When ZrS2 [P63mc] (-3% biaxial strain in the (0001) plane) is calculated with RS-DDH, the computed band gap is 1.37 eV. In the lab, unstrained ZrS2 (P-3m1) shows a band gap of 1.82 eV.